crystal & space group & case & functional & remark & result \\
\hline
AgCu2O4 & C2/c & Cd substituting for Cu, 1 in 8 & HSE06 hybrid DFT & - & mean density of states in a window of roughly ±0.4 eV centred on E$_F$ 0.180 states/eV per atom \\
PdAu5In2 & Pbam & - & DFT (PBEsol) & - & mean density of states in a window of roughly ±0.4 eV centred on E$_F$ 0.363 states/eV per atom \\
TiIrGe & P-62c & Zr substituting for Ti, 1 in 12 & HSE06 hybrid DFT & - & mean density of states in a window of roughly ±0.4 eV centred on E$_F$ 0.236 states/eV per atom \\
B2 Fe6 Si1 & Immm, No. 71 & iron-site osmium ($\mathrm{Os_{Fe}}$) (10-fold site), 1 in 24 & SOGGA & - & mean density of states in a window of roughly ±0.4 eV centred on E$_F$ 0.909 states/eV per atom; electron spin polarization in an energy window around E$_F$ -30.95 %; total spin moment per cell 40.04 Bohr magnetons; largest on-site spin moment 2.139 Bohr magnetons \\
Mg14ZrAl & Amm2 & - & DFT-LDA & - & mean density of states in a window of roughly ±0.4 eV centred on E$_F$ 0.478 states/eV per atom \\
Al5 In1 N3 P3 & P3m1, No. 156 & - & DFT-LDA & - & mean density of states in a window of roughly ±0.4 eV centred on E$_F$ 0.094 states/eV per atom \\
Ag1 In5 Y1 & P4/mmm, No. 123 & indium-site aluminum ($\mathrm{Al_{In}}$) (12-fold site), 10% Al & r2SCAN meta-GGA & - & mean density of states in a window of roughly ±0.4 eV centred on E$_F$ 0.373 states/eV per atom \\
Cr1 N5 Ti2 Zr2 & R3m, No. 160 & - & SCAN+rVV10 & - & mean density of states in a window of roughly ±0.4 eV centred on E$_F$ 0.325 states/eV per atom; electron spin polarization in an energy window around E$_F$ -9.11 %; largest on-site spin moment 2.580 Bohr magnetons \\
Ba1 Ca1 Ga2 Pt2 & P$\bar{3}$m1, No. 164 & - & HSE03 & - & mean density of states in a window of roughly ±0.4 eV centred on E$_F$ 0.519 states/eV per atom \\
Nb3AsSe3 & P63/m & Pb substituting for As, 1 in 4 & SG4 & - & mean density of states in a window of roughly ±0.4 eV centred on E$_F$ 0.476 states/eV per atom \\
Pd5 Ti2 & P$\bar{1}$, No. 2 & titanium-site manganese ($\mathrm{Mn_{Ti}}$), 1 in 8 & r2SCAN meta-GGA & - & mean density of states in a window of roughly ±0.4 eV centred on E$_F$ 0.661 states/eV per atom; electron spin polarization in an energy window around E$_F$ -3.34 %; total spin moment per cell 3.686 Bohr magnetons; largest on-site spin moment 4.175 Bohr magnetons \\
Ni1 Ti3 & Pm$\bar{3}$n, No. 223 & titanium-site molybdenum ($\mathrm{Mo_{Ti}}$), 1 in 24 & r2SCAN+SOC & - & mean density of states in a window of roughly ±0.4 eV centred on E$_F$ 1.166 states/eV per atom \\
In1 Mn1 Rh2 & P4/mmm, No. 123 & under -1% of biaxial strain in the (001) plane & DFT (PBEsol) & - & mean density of states in a window of roughly ±0.4 eV centred on E$_F$ 0.625 states/eV per atom; electron spin polarization in an energy window around E$_F$ 63.94 %; largest on-site spin moment 3.520 Bohr magnetons \\
Ti3Nb2C2N3 & I4/mmm & O substituting for N (next to 2 Nb and 4 Ti), 1 in 15 & r2SCAN+D3(BJ)-ATM & - & mean density of states in a window of roughly ±0.4 eV centred on E$_F$ 0.375 states/eV per atom \\
Ag6 Ga8 In1 & R$\bar{3}$, No. 148 & neutral antisite indium on the gallium sublattice ($\mathrm{In_{Ga}}$) (10-fold site), 30-atom cell & r2SCAN meta-GGA & doubtful & mean density of states in a window of roughly ±0.4 eV centred on E$_F$ 0.262 states/eV per atom \\
Ag2 Al6 Ga1 & C2/m, No. 12 & neutral oxygen at an interstitial site ($\mathrm{O_{i}}$), 27-atom cell & r2SCAN meta-GGA & doubtful & mean density of states in a window of roughly ±0.4 eV centred on E$_F$ 0.349 states/eV per atom \\